Calculated properties

When the gas-phase reaction Ti(N(CH3)2)4 + SiH3NHSiH3 → Ti(N(SiH3)2)(N(CH3)2)3 + HN(CH3)2 (second reactant: a molecular model of an imide bridge; surface modeled: silicon nitride) is calculated with PBE0-D3(BJ) on a saddle from the learned potential OrbMol-v2 (remark: not checked against measurements; DFT didn't confirm this saddle), the electronic energy of the transition state for step 1 of 2 on the singlet pathway relative to the separated reactants is 10.3 kJ mol⁻¹.

When the gas-phase protolysis WH2Cp2 + HBr → WH2CpBr + CpH is calculated with PBE0-D3(BJ) on a saddle from the learned potential OrbMol-v2 (remark: not checked against measurements; DFT didn't confirm this saddle), the Eel(TS) − ΣE_el(isolated reactants) for the singlet path is 112.6 kJ mol⁻¹.

We ran PBE0-D3(BJ) on a saddle from the learned potential OrbMol-v2 on the gas-phase proton-transfer reaction RhH(CO)₄ + HBr → RhBr(CO)₄ + H₂ (remark: not checked against measurements; DFT didn't confirm this saddle) and found that its Eel(TS) − ΣE_el(isolated reactants) for the singlet path is 121.5 kJ mol⁻¹.

When the gas-phase ligand exchange InF3 + SnCl4 → InClF2 + SnCl3F is calculated with PBE0-D3(BJ) on a saddle from the learned potential OrbMol-v2 (remark: not checked against measurements; DFT didn't confirm this saddle), the electronic energy of the transition state for step 2 of 2 on the singlet pathway relative to the separated reactants is -89.0 kJ mol⁻¹.

When the metathesis reaction TiF₄ + TiCl₄ → TiClF₃ + TiCl₃F in the gas phase is calculated with PW6B95-D3(BJ) on a saddle from the learned potential OrbMol-v2 (remark: not checked against measurements; DFT didn't confirm this saddle), the electronic energy of the transition state for step 2 of 2 on the singlet pathway relative to the separated reactants is -15.4 kJ mol⁻¹.

When the reaction of Co(tmeda)Cl₂ with Cl in the gas phase to form Co(CH₃N(CH₃)CH₂CHN(CH₃)CH₃)Cl₂ + HCl (tmeda: tetramethylethylenediamine) is calculated with r2SCAN-D4 on a saddle from the learned potential OrbMol-v2 (remark: not checked against measurements; DFT didn't confirm this saddle), the electronic energy of the transition state with respect to the separated reactants, triplet pathway is -61.5 kJ mol⁻¹.

When the formation of PtH(CH₃)₂(PH₂) from Pt(CH₃)₂ and PH₃ by gas-phase oxidative addition is calculated with r2SCAN-D4 on a saddle from the learned potential OrbMol-v2 (remark: not checked against measurements; DFT didn't confirm this saddle; strong spin-orbit coupling is left out), the electronic energy of the transition state for step 2 of 2 on the singlet pathway relative to the separated reactants is -30.6 kJ mol⁻¹.

We ran PBE0-D3(BJ) on a saddle from the learned potential OrbMol-v2 on the gas-phase oxidative addition TaHCp2 + GeH4 → TaH2(GeH3)Cp2 (remark: not checked against measurements; DFT didn't confirm this saddle; strong spin-orbit coupling is left out) and found that its E(TS2) − E(separated reactants), triplet path, step 2 of 2 is 132.0 kJ mol⁻¹.

We ran ωB97M-V on a saddle from the learned potential OrbMol-v2 on the gas-phase oxidative addition WCp2 + HF → WHCp2F (remark: not checked against measurements; DFT didn't confirm this saddle; strong spin-orbit coupling is left out) and found that its Eel(TS) − ΣE_el(isolated reactants) for the singlet path is 35.2 kJ mol⁻¹.

When the gas-phase abstraction RuOF4 + GeH3 → RuOF3 + GeH3F is calculated with PBE0-D3(BJ) on a saddle from the learned potential OrbMol-v2 (remark: not checked against measurements; DFT didn't confirm this saddle), the relative electronic energy of the doublet TS (separated reactants = 0) is -234.3 kJ mol⁻¹.